{"compound": "tetragonal Ca₄YSe₅", "space_group": "I4/m, tetragonal", "system": "(1 1 0) face, 13.0-Å-thick slab", "method": "TASK", "remark": "doubtful", "work function Φ [eV]": 1.13}
{"compound": "hexagonal Ti₃InN₂", "space_group": "P6₃/mmc, hexagonal", "system": "neutral antisite In on the Ti sublattice (InTi) (6-fold site), 48-atom cell, μi = μi(pure element)", "method": "r²SCAN", "ΔEf [eV]": 6.61}
{"compound": "4H-silicon carbide", "system": "Ag at the Si position (AgSi) (site 1 of 2), 1-in-16 replacement", "method": "HSE", "calculated highest occupied to lowest unoccupied eigenvalue gap [eV]": 0.000}
{"compound": "rhombohedral In₇GaSe₈", "space_group": "R3m, rhombohedral", "system": "two-dimensional (2D) nanosheet, number of layers: 1", "method": "r²SCAN+rVV10", "remark": "doubtful", "ionization potential (IP) [eV]": 6.27}
{"compound": "tetragonal Hf₄CN", "space_group": "I4₁md, tetragonal", "system": "(1 1 0) face, 5.3-Å-thick slab", "method": "r²SCAN", "mean density of states in a window of roughly ±0.2 eV centred on EF [states/eV per atom]": 0.767}
{"compound": "cubic Y₄Bi₃", "space_group": "I-43d, cubic", "system": "Sn at the Bi position (SnBi), 1-in-12 replacement", "method": "r²SCAN", "substitution energy E_sub [eV]": 0.01}
{"compound": "tetragonal Mg₆AgAl", "space_group": "I4/mmm, tetragonal", "system": "(1 0 0) face, 6.7-Å-thick slab", "method": "SG4", "mean density of states in a window of roughly ±0.2 eV centred on EF [states/eV per atom]": 0.464}
{"compound": "Co5NiCu2", "space_group": "Pmm2", "system": "Ru substituting for Co (next to 8 Co and 4 Cu), 1 in 20", "method": "HISS", "remark": "doubtful", "total magnetic moment per cell [Bohr magnetons]": 42.68}